DFT results

Calculations on the W_Mn defect (next to 7 Al and 5 Mn) in gamma2-Mn₅Al₈ (space group R3m, no. 160) (substituted fraction x = 1/10) with PBEsol+DMFT yield a largest lasting moment of a d shell in the paramagnet of 2.260 μB and a largest instantaneous moment of a d shell of 2.837 μB.
With PBEsol+DMFT, we obtain for Ru₃FeGa₂ (space group P4/mmm, no. 123) a largest lasting moment of a d shell in the paramagnet of 2.368 μB and a largest instantaneous moment of a d shell of 2.667 μB.
With PBEsol+DMFT, we obtain for YScRhPt(110) surface (space group P4mm, no. 99) (4.7 Å thick film) a largest lasting moment of a d shell in the paramagnet of 0.048 μB, a largest instantaneous moment of a d shell of 1.165 μB and a mass enhancement of the quasiparticles of 1.017.
Calculations on NbPt₅Pd₂ (space group I4/mmm, no. 139) with PBEsol+DMFT yield a largest lasting moment of a d shell in the paramagnet of 0.062 μB and a largest instantaneous moment of a d shell of 1.692 μB.